At the DD-r2SCANH level, SrAl4O7 (C2/c) (-2% [010] uniaxial strain) shows a computed energy gap of 7.87 eV. In experiments on SrAl4O7 (C2/c), the optical gap is 5.11 eV (powder, doped with 15% Dy3+, combustion synthesis, UV absorption).
According to r²SCAN, Ag2PtF6 (R-3) (shear strain of +2.25% between the [1-100] and [0001] directions) has a total energy per atom referenced to zero strain of 0.232 meV per atom and a tangential stress of 0.235 GPa.
According to HSE, As2SiO5 (Cmc21) has an average electron effective mass of 0.76 mₑ.
At the HSE level, SrPtZn2Ga (Imm2) shows a bulk modulus B_0 of 63 GPa.